Computed values

When Cu₂MoBr₆ (R3̄, No. 148) is calculated with r2SCAN+D3(BJ), the density of states within about 0.2 eV of the Fermi energy is 0.567 states/eV per atom, the spin polarisation in the vicinity of the Fermi level is 98.62 % and the max. atomic spin moment m_s is 1.986 Bohr magnetons. When PaO2 (Fm-3m) is calculated with HISS, the density of states within about 0.2 eV of the Fermi energy is 0.501 states/eV per atom and the average Fermi velocity is 3.486 10⁵ m/s. When the (001) surface of Ag2In (Pnma) (13.2 Å film) is calculated with HSE06 hybrid DFT, the density of states within about 0.2 eV of the Fermi energy is 0.331 states/eV per atom. We ran DFT (PBEsol) on Li₂AuSn₂(0 0 1) (I4₁/amd, No. 141) (9.8 Å thick film) (remark: doubtful) and found that its density of states within about 0.2 eV of the Fermi energy is 0.468 states/eV per atom. When Ru₂NiAl₃(1 1 0) (P4/mmm, No. 123) (8.4 Å thick film) is calculated with HSE06 hybrid DFT, the density of states within about 0.2 eV of the Fermi energy is 0.362 states/eV per atom. When AgCu₂Sn₄(101̄1) (R3̄m, No. 166) (11.2 Å thick film) is calculated with r2SCAN meta-GGA (remark: doubtful), the density of states within about 0.2 eV of the Fermi energy is 0.403 states/eV per atom. When the (10-10) surface of CaPd2Sn (P63/mmc) (11.8 Å film) is calculated with r2SCAN meta-GGA, the density of states within about 0.2 eV of the Fermi energy is 0.524 states/eV per atom. When Sc₃Ir₂Sn(1 0 1) (P4/mmm, No. 123) (9.0 Å thick film) is calculated with DFT (PBEsol), the density of states within about 0.2 eV of the Fermi energy is 0.600 states/eV per atom. When MgLaNi₂P₂(112̄0) (P3̄m1, No. 164) (4.0 Å thick film) is calculated with r2SCAN+rVV10, the density of states within about 0.2 eV of the Fermi energy is 0.517 states/eV per atom. When LaPdGa₂Si (Imm2, No. 44) is calculated with optB88-vdW, the density of states within about 0.2 eV of the Fermi energy is 0.253 states/eV per atom. We ran HSE06 hybrid DFT on the (001) surface of Pt7Ag4 (C2/m) (13.4 Å film) and found that its density of states within about 0.2 eV of the Fermi energy is 0.581 states/eV per atom. We ran PBEsol+D3 on InGa₄Bi(112̄0) (P6/mmm, No. 191) (11.8 Å thick film) (remark: doubtful) and found that its density of states within about 0.2 eV of the Fermi energy is 0.476 states/eV per atom.